Calculations on As on an interfacial Si site (coincidence interface, Si-terminated CoSi2(111) / Ta-terminated WC-type TaN(0001)) (solute in place of Si, 1.2 Å away from the interface plane, areal density one solute per 0.86 nm², 7:12 cell matching, rotation angle 10.9°, TaN in-plane strains of -2.2% and -2.2%) with DFT-r2SCAN (remark: not checked against measurements; an idealized interface, with no sites tried inside the TaN) yield a solute binding energy relative to a substitutional site in bulk CoSi2, negative if bound of -0.21 eV.

Calculations on the gas-phase reaction HfI4 + SiH(OSiH3)3 → Hf(Si(OSiH3)3)I3 + HI (second reactant: a molecular model of a hydride; surface modeled: silica) with transition-state theory with Eckart tunneling on ωB97M-V//ωB97X-D3(BJ) (remark: not checked against measurements; another of the model's groups binds in the highest saddle, which may lie too low) yield a log10 per-collision reaction probability (HPL, 100 °C) of -31.0, a log10 per-collision reaction probability (HPL, 200 °C) of -25.7, a log10 per-collision reaction probability (HPL, 300 °C) of -22.2 and a log10 per-collision reaction probability (HPL, 400 °C) of -19.7.

Calculations on gaseous Ta(NEt)F3 with PBE0-D3(BJ) yield an interatomic distance between the central tantalum atom and the nitrogen atom of the ligand of 1.745 Å, an interatomic distance between the central tantalum atom and the fluorine atom of the ligand of 1.872 Å, an intrinsic atomic orbital partial charge on the central tantalum of 1.86 e and a QTAIM charge on the central Ta of 2.85 e.

With r2SCAN+rVV10//rev-vdW-DF2, we obtain for atomic P adsorbed on Ru(10-15) (remark: the same calculation in rev-vdW-DF2 missed its lab check) a reaction energy of formation from gaseous PH3 and gaseous H2 of -3.17 eV.

With ωB97M-V//ωB97X-D3(BJ), we obtain for gaseous Ru(C2H4)(CO)3 (name: tricarbonyl(ethylene)ruthenium) a Ru 4d contribution to the orbital from which the electron is removed in vertical ionisation of 52 %, a C 2p contribution to the orbital from which the electron is removed in vertical ionisation of 26 %, an O 2p contribution to the orbital from which the electron is removed in vertical ionisation of 11 %, a C 2s contribution to the orbital from which the electron is removed in vertical ionisation of 7 % and an RMS radius of the orbital vacated by vertical ionization of 1.8 Å.

Calculations on the elementary step IrH(PF3)2* + * → Ir(PF3)2* + H* on Ir(111) with RPBE//rev-vdW-DF2 (remark: this method puts whole depositions too far uphill) yield an energy change of the surface reaction, each species adsorbed on its own of 0.07 eV.

With ωB97X-D3(BJ), we obtain for gaseous Mg(NH2)⁺ (singlet, cation of: amidomagnesium) a net atomic charge of magnesium in the Hirshfeld scheme of 1.21 e and a Hirshfeld group charge q(NH2) of the amido ligand of -0.21 e.

With transition-state theory on ωB97M-V//r2SCAN+rVV10, we obtain for the reaction O-H* + HfCl4 → O-HfCl3* + HCl (first ligand exchange) on Si0.5Ge0.5(100), with OH on each dimer's Si and H on its Ge, on alternate sides of the row (1.22 nm² surface cell) (remark: r2SCAN+rVV10 missed its lab check on barriers; one random arrangement of the alloy) a log10(rate/s⁻¹) per free site from the gas at 1 Torr, 400 °C of 4.2, a common logarithm of the rate constant in s⁻¹ for the adsorbed reactant to cross the barrier at 100 °C of 2.3, a common logarithm of the rate constant in s⁻¹ for the adsorbed reactant to cross the barrier at 200 °C of 4.5, a common logarithm of the rate constant in s⁻¹ for the adsorbed reactant to cross the barrier at 300 °C of 5.9 and a common logarithm of the rate constant in s⁻¹ for the adsorbed reactant to cross the barrier at 400 °C of 6.9.